First-principles data

Crystal; Symmetry; System; Method; Result
AgAlSiSe4; I-4; -; GGA-PBEsol; "softest optical mode frequency at q = 0 (negative if unstable) 51.54 cm⁻¹; relative permittivity εr (electronic contribution, averaged over directions) 7.586; n_avg (long-wavelength limit, mean over directions) 2.754"
SrB2PtO6; R-3; +2% biaxial strain in the (11-20) plane; GGA-PBEsol; "strain-induced change in total energy 5.416 meV per atom; average in-plane stress (tensile positive) 3.753 GPa"